When TaNbCS (Imm2) is calculated with PET-OMAD-S (machine-learned potential), the B0 is 236 GPa.

When TiSnO4 (Cmmm) (1 + 1 superlattice) is calculated with RPBE, the Hill shear modulus is 92.97 GPa, the Young's modulus (Voigt–Reuss–Hill average) is 236.7 GPa, the VRH Poisson's ratio is 0.273, the aggregate compressional wave velocity VP is 7.457 km s⁻¹, the S-wave velocity of the polycrystalline material is 4.169 km s⁻¹ and the Debye temperature ΘD from the average sound velocity is 604.7 K.